BaBiO3 (Pnma)
functional: PBEsol
rigidity modulus: 36 GPa
Young's modulus of elasticity: 93 GPa

CsBa3I6 (cesium barium iodide) (P21/m, no. 11)
functional: r2SCAN+rVV10
rigidity modulus: 7 GPa
Young's modulus of elasticity: 18 GPa

TiNi14Si (titanium nickel silicide) (Amm2, no. 38)
functional: r2SCAN
rigidity modulus: 82 GPa
Young's modulus of elasticity: 218 GPa

YPtGe (yttrium platinum germanide) (Pnma, no. 62)
functional: r2SCAN
rigidity modulus: 59 GPa
Young's modulus of elasticity: 155 GPa

ScHf5S8 (scandium hafnium sulfide) (Cm, no. 8)
functional: r2SCAN
rigidity modulus: 53 GPa
Young's modulus of elasticity: 135 GPa

InGa3(BO3)4 (R-3, no. 148)
functional: r2SCAN+rVV10
rigidity modulus: 106 GPa
Young's modulus of elasticity: 271 GPa

Ba2Sr3Sc4Rh2Si2O10 (I4/mmm, no. 139)
functional: PBEsol
rigidity modulus: 59 GPa
Young's modulus of elasticity: 149 GPa

Sm2HfN3 (samarium hafnium nitride) (P-3m1, no. 164)
functional: r2SCAN
rigidity modulus: 133 GPa
Young's modulus of elasticity: 326 GPa

Mn3O2(TeO3)2 (C2)
functional: r2SCAN+U+rVV10
rigidity modulus: 23 GPa
Young's modulus of elasticity: 61 GPa

NdNiIn (P-62m)
functional: r2SCAN
rigidity modulus: 29 GPa
Young's modulus of elasticity: 78 GPa

CuInSeS (I212121, no. 24)
functional: r2SCAN
rigidity modulus: 25 GPa
Young's modulus of elasticity: 67 GPa

Cr7Se12 (chromium selenide) (C2/m, no. 12)
functional: r2SCAN
rigidity modulus: 29 GPa
Young's modulus of elasticity: 72 GPa

HoWO4Br (P-1, no. 2)
functional: r2SCAN
rigidity modulus: 25 GPa
Young's modulus of elasticity: 67 GPa

ZrTa2C3 (C2/m)
functional: PBEsol
rigidity modulus: 218 GPa
Young's modulus of elasticity: 530 GPa

Fe2Co3NiGaSi (Pmn21, no. 31)
functional: r2SCAN
rigidity modulus: 95 GPa
Young's modulus of elasticity: 245 GPa

Mg-Rh-Pd-Bi compound Mg5RhPd5Bi (Pmmm, no. 47)
functional: r2SCAN
rigidity modulus: 35 GPa
Young's modulus of elasticity: 94 GPa

LiB26N26 (P-1)
functional: r2SCAN+D4
rigidity modulus: 101 GPa
Young's modulus of elasticity: 244 GPa

Mg4As2Se (Fd-3m)
functional: r2SCAN
rigidity modulus: 28 GPa
Young's modulus of elasticity: 71 GPa

Cs2MgSiTe4 (I-42m, no. 121)
functional: r2SCAN+rVV10
rigidity modulus: 11 GPa
Young's modulus of elasticity: 27 GPa

La5RuS4 (lanthanum ruthenium sulfide) (I4/m, no. 87)
functional: r2SCAN
rigidity modulus: 33 GPa
Young's modulus of elasticity: 85 GPa

alpha-diboron trioxide (P3121, no. 152)
functional: r2SCAN
rigidity modulus: 50 GPa
Young's modulus of elasticity: 114 GPa
experimental value: B2O3 (amorphous): Young's modulus = 17.5 GPa; B2O3 (amorphous, glass): shear modulus = 6.55 GPa (298 K)

Ta-Pt-Al compound TaPt5Al (P4/mmm, no. 123)
functional: r2SCAN
rigidity modulus: 104 GPa
Young's modulus of elasticity: 272 GPa

Cs7SbTe2 (Immm)
functional: r2SCAN+rVV10
rigidity modulus: 5 GPa
Young's modulus of elasticity: 13 GPa

Ca4SiTe2 (Cc, no. 9)
functional: r2SCAN
rigidity modulus: 24 GPa
Young's modulus of elasticity: 59 GPa

Mn3AlI7 (manganese aluminum iodide) (R-3, no. 148)
functional: r2SCAN+U+rVV10
rigidity modulus: 6 GPa
Young's modulus of elasticity: 16 GPa

NaSn2F5 (sodium tin fluoride) (P42/nbc, no. 133)
functional: r2SCAN
rigidity modulus: 13 GPa
Young's modulus of elasticity: 33 GPa

HfTe (hafnium telluride) (P-6m2, no. 187)
functional: r2SCAN
rigidity modulus: 61 GPa
Young's modulus of elasticity: 153 GPa

Ag2CdSnSeS3 (Cm)
functional: r2SCAN+rVV10
rigidity modulus: 13 GPa
Young's modulus of elasticity: 36 GPa

K3HgInTeS3 (P21/c, no. 14)
functional: r2SCAN
rigidity modulus: 9 GPa
Young's modulus of elasticity: 24 GPa

orthorhombic β-lithium aluminium oxide
functional: r2SCAN
rigidity modulus: 63 GPa
Young's modulus of elasticity: 156 GPa

Y2Ni2O7 (Fd-3m)
functional: r2SCAN+U
rigidity modulus: 117 GPa
Young's modulus of elasticity: 295 GPa

CoRhSi (Pnma)
functional: r2SCAN
rigidity modulus: 93 GPa
Young's modulus of elasticity: 244 GPa